Ba4Hf3SnO12 [#123]
functional: AM05
volume: 14.2 Å³/atom